Computed values

Formula; Space group; Method; θ_CW [K]
EuPSe₃; #14; r2SCAN+U; -2.1